r²SCAN ΔSCF on r²SCAN+rVV10 geometries predicts that a Hf atom (in Cl3Hf; bonded to 3 Cl, and to 2 F of the surface) of reacted HfCl4 (split into Cl3Hf (on F) and Cl (on Al)) on fluorinated α-Al<sub>2</sub>O<sub>3</sub>(1-102) (8.2 nm⁻² terminal F, 8.2 nm⁻² bridging F) (at a coverage of 0.82/nm²) (remark: its lab check passed, but had no case like this; the surface is metastable, as it has a lower form; its calibration, in a metal, may not carry over; other products may be lower; less sure for a transition metal in a compound) has a Hf 4f7/2 binding energy (referenced to the vacuum level of the adsorbate-free surface, calibrated to one measured line) of 26.29 eV.
RPBE//rev-vdW-DF2 gives CHCHCCHCHCHCC adsorbed on Rh(100) (remark: the same calculation in rev-vdW-DF2 missed its lab check) a reaction energy of formation from gaseous CH<sub>4</sub> and gaseous H<sub>2</sub> of 9.80 eV.
r²SCAN+rVV10 gives the etch step *Al + *NH2 + HCl(g) → *Al-Cl + NH3(g) (HCl turning NH2 into NH3; once the site has reacted with 1 HCl) on AlN(10-10) with each topmost Al capped by one NH<sub>2</sub> and each topmost N by one H (A<sub>cell</sub> = 0.93 nm²) an energy of the highest occupied state of the initial slab, referenced to vacuum of -5.57 eV and a slab LUMO energy vs. vacuum before the reaction step of -1.67 eV.
LDA on PBEsol geometries gives magnesium atoms randomly occupying ruthenium lattice sites in RuAl (Pm-3m) (11.8 defects per 100 lattice sites, i.e. 24% of the Ru sublattice) a Fermi-level DOS per atom of 0.34 states/(eV atom).
r²SCAN predicts that an O atom (bonded to 3 In at 2.04 to 2.17 Å) (the higher in coupling of 2 such) in In<sub>2</sub>O<sub>3</sub> (amorphous) (no defects, quench #7) (remark: such values missed their lab check; a learned potential made the glass) has a ¹⁷O C_Q of 5.55 MHz and an electric-field-gradient (EFG) asymmetry η of 0.40.
detailed balance with unit sticking on rev-vdW-DF2 predicts that CH3N(CH3)CH2CH2NCH2 adsorbed on Al-terminated Ni2Al3(10-11) (remark: this method missed its lab check on binding energies) has a lg(k<sub>des</sub>/s⁻¹) at T = 200 °C of -12.6, a lg(k<sub>des</sub>/s⁻¹) at T = 300 °C of -6.9 and a lg(k<sub>des</sub>/s⁻¹) at T = 400 °C of -2.9.
r²SCAN ΔSCF on HSE06 geometries gives an O atom (bonded to 2 Si at 1.68 Å with an angle of 145°; 3.7 Å from the defect's centre; 2.7 Å into the amorphous Si4O5N2 from the other interface) at interstitial H (charge +1; 4.9 Å into the amorphous Si4O5N2 from the interface) in a stack of Si<sub>4</sub>O<sub>5</sub>N<sub>2</sub>/Si(001) interface (remark: atoms' shifts narrowly missed their lab check; one small model of the interface) a core-level shift (CLS) of O 1s from its mean binding energy inside the pristine (defect-free) amorphous Si<sub>4</sub>O<sub>5</sub>N<sub>2</sub> of 0.63 eV.
HSE06 at r²SCAN's lattice gives the Sn<sub>Zn</sub>-Si<sub>Zn</sub> associate in ZnO (charge +2, Cs symmetry, local vibrational mode: the 3rd highest of 6) (remark: its lab check passed, but had no case like this) a harmonic vibrational wavenumber of 829 1/cm.
LAK on r²SCAN geometries gives an O atom (bonded to 3 Ga; 3.80 Å from the defect) at an O vacancy (charge 0; the missing O was bonded to 3 Ga; nearest metals Ga at 1.6 Å, Ga at 1.7 Å, Ga at 2.1 Å, Zn at 2.8 Å and Ga at 3.0 Å) in a-GaZnO (Ga:Zn = 5:1) (remark: such values missed their lab check; a learned potential made the glass) a ¹⁷O C_Q of 5.03 MHz.
PBEsol at r²SCAN's lattice predicts that the Zr<sub>Hf</sub>-N<sub>O</sub> associate in polar orthorhombic HfO<sub>2</sub> (Pca2<sub>1</sub>) (q = +1, 3-coordinate O site, point group C1) (remark: the structure may be metastable in r2SCAN) has a bond length r(N–O) in the defect centre of 1.516 Å.
LAK with a full core hole on r²SCAN geometries gives the mean spectrum of 8 random O atoms in a-InZnO (In:Zn = 1:2) (quenched structure 7, no defects, broadening of 1 eV, energy axis shifted so the ZnO peak matches experiment) (remark: such values missed their lab check; a learned potential made the glass) an O K-edge XANES onset energy at σ = 0.25 Mb of 531.67 eV, a normalized first moment of the O K-edge XAS spectrum over 528–548 eV of 538.34 eV, a 1st peak energy in O K-XANES (of 2 peaks) of 534.1 eV and a position of the 2nd of 2 oxygen K-edge absorption peaks of 537.5 eV.
DLPNO-CCSD(T)/CBS//B3LYP-D4 plus ωB97M-V/SMD solvation predicts that H<sub>3</sub>O⁺-mediated Si–O bond hydrolysis in Si(CH<sub>3</sub>)(OH)<sub>2</sub>–OSiH<sub>3</sub> (low-k SiCOH cluster model) in aqueous solution (without additional explicit water molecules, etchant 1 mol L⁻¹, associative route) (remark: this method missed its lab check; with so few waters the separated reactants lie too high, so the etchant seems too reactive) has a complexation free energy at 25 °C (reactant complex minus separated reactants) of -3.8 kJ mol⁻¹, a first transition-state free energy referenced to the reactants at infinite separation (silicon–oxygen bond formation, 25 °C) of 67.0 kJ mol⁻¹, a ΔG<sub>IM</sub> relative to the sum of the isolated reactants (adduct intermediate, T = 25 °C) of 56.0 kJ mol⁻¹, a Gibbs free energy of TS2 (Si–O bond cleavage) relative to the separated reactants at 25 °C of 62.0 kJ mol⁻¹ and a G(product complex) − G(separated reactants) at 25 °C of 29.6 kJ mol⁻¹.
PBEsol on HSE06 geometries gives the P<sub>Si</sub>-P<sub>Ge</sub> associate in zinc blende Si<sub>0.5</sub>Ge<sub>0.5</sub> (an ordered alloy, charge +1, spin 1/2, about C3v symmetry, nucleus: Si with 4 Ge at 2.39 to 2.40 Å, 3.87 Å from the atom with the most spin, mean of 3 alike) (remark: rough, as it's sensitive to the k-mesh; the isotropic part lacks core polarization) an isotropic part of the ²⁹Si hyperfine tensor of -20.7 MHz and an anisotropic ²⁹Si hyperfine constant b (A∥ = a + 2b) of -1.44 MHz.
r²SCAN-D4//ωB97X-D3(BJ) gives the gas-phase electron-impact dissociative ionization e + Fe(CO)<sub>4</sub>(PF<sub>3</sub>) → Fe(CO)<sub>3</sub>(PF<sub>3</sub>)⁺ + CO + 2e (remark: not checked against measurements; the double hybrid and the other functionals disagree; a ground state's spin is unsure) a thermochemical onset at 0 K of 9.63 eV.
rev-vdW-DF2 gives the band of the Si-O stretch of OH bonded to Si (3 modes per cell) at the reacting site before the step O-H* + SiMe3Cl → O-SiMe3* + HCl on amorphous SiO2 with 4.1 OH per nm² (1.5 nm² cell) (remark: one small patch, and a learned potential made the glass) an average bond length for the stretching mode of 1.632 Å.
r²SCAN+rVV10 gives 1L CuGaP<sub>2</sub>S<sub>6</sub> (CuInP<sub>2</sub>S<sub>6</sub> prototype) (in a form with the mobile ion in the middle plane, moved towards the other metal, on the polar form's lattice) (remark: not checked against measurements) an energy relative to the polar phase of 216.85 meV per 10-atom cell.
r²SCAN gives an O atom (bonded to 2 Ga and 1 Zn; 3.57 Å from the defect) at interstitial H (charge -1; as a hydroxyl; nearest metals Zn at 2.2 Å, Zn at 2.3 Å, Ga at 2.4 Å, Ga at 2.5 Å and Zn at 2.6 Å) in a-GaZnO (Ga:Zn = 1:1) (remark: such values missed their lab check; a learned potential made the glass; metals trap two of the electrons; includes a lasting rearrangement of the glass) a ¹⁷O C_Q of 5.56 MHz and an electric-field-gradient (EFG) asymmetry η of 0.39.
PBEsol + Landauer transport gives S at the (11-22)[1-100] symmetric tilt boundary in hexagonal close-packed Ru (replacing Ru, 4.23 solute atoms per nm²) (remark: the same calculation in r2SCAN missed its lab check on pure metals' clean boundaries; may not be converged) a change in specific resistance relative to the clean grain boundary of 0.337 fΩ m², a specific resistance (resistance × area) of 0.730 fΩ m², a 1 − T̄ (T̄ = mean electron transmission probability) of 54.9 % and a Landauer conductance per unit cross-sectional area of 0.7521 ×10¹⁵ S/m².
r²SCAN+rVV10 gives wurtzite AlN with 33.3% Y on the cation sublattice ((0001) film, 0% biaxial strain, Al<sub>32</sub>Y<sub>16</sub>N<sub>48</sub> SQS cell, homogeneous polarization switching via the h-BN-like structure) a volume per cation site (TS) of 23.81 Å³, a c/a ratio at the transition state of 1.468 and a calculated band gap (at the transition state) of 2.10 eV.
RPBE predicts that Ti substituting for Si at the Σ9 (221)[1-10] symmetric tilt grain boundary in fluorite CoSi2 (0.79 solute atoms per nm²) (remark: not checked against measurements) has an E<sub>seg</sub> at the most stable site vs. the same site type in bulk CoSi<sub>2</sub> (negative if bound) of -1.22 eV.
r²SCAN predicts that Al diffusing by the vacancy mechanism in HfB<sub>2</sub> (P6/mmm) (replacing hafnium, with a hafnium-site vacancy as its partner) (remark: not checked against measurements; may not be converged with the cell's size) has a solute–vacancy binding energy (positive = attractive) of -0.02 eV.
RPBE ΔSCF on r²SCAN+rVV10 geometries predicts that a C atom (bonded to H and 2 C, and to 2 Mo of the surface) of intact adsorbed NiCp2 on bare Mo(110) (coverage 0.89 per nm²) (remark: its lab check passed, but had no case like this; partly dissociated, with a bond stretched by over 18%; at best metastable, as a reacted form is lower) has a C 1s binding energy (referenced to the Fermi level, calibrated to one measured line) of 284.14 eV.
r²SCAN predicts that the v<sub>O</sub>-La<sub>Zr</sub> associate in ordered Hf<sub>0.5</sub>Zr<sub>0.5</sub>O<sub>2</sub> (Pc) (ferroelectric orthorhombic phase with alternating (001) planes of Hf and Zr, q = +1, at the O site neighboring 2 Zr at 2.04–2.16 Å and 1 Hf at 2.13 Å) (remark: such values missed their lab check) has an O 1s binding energy shift from the defect-free crystal in the initial-state approximation, for one atom 3.0 Å from the defect centre (lower value of 2 site types at this distance) of -0.24 eV, an O 1s BE shift vs. defect-free bulk in the initial-state approximation (single atom 3.0 Å from the defect centre, higher-valued of 2 environments at this distance) of 0.26 eV, a ΔE<sub>B</sub>(O 1s) w.r.t. perfect bulk (initial-state approx., 1 atom, 3.1 Å from defect center) of 0.63 eV, a ΔE<sub>B</sub>(O 1s) w.r.t. perfect bulk (initial-state approx., 1 atom, 3.2 Å from defect center) of 0.30 eV, a ΔE<sub>B</sub>(O 1s) w.r.t. perfect bulk (initial-state approx., 1 atom, 3.3 Å from defect center) of -0.01 eV and a ΔE<sub>B</sub>(O 1s) w.r.t. perfect bulk (initial-state approx., 1 atom, 3.4 Å from defect center) of 0.15 eV.
LAK on r²SCAN geometries gives an O atom (bonded to 3 Ga; 3.93 Å from the defect) at interstitial H (charge -1; as a hydroxyl; nearest metals Ga at 2.4 Å, Ga at 2.5 Å, Ga at 2.8 Å, Ga at 3.0 Å and Ga at 3.0 Å) in Ga<sub>2</sub>O<sub>3</sub> (amorphous) (remark: such values missed their lab check; a learned potential made the glass; metals trap two of the electrons; includes a lasting rearrangement of the glass) a ¹⁷O C_Q of 4.65 MHz.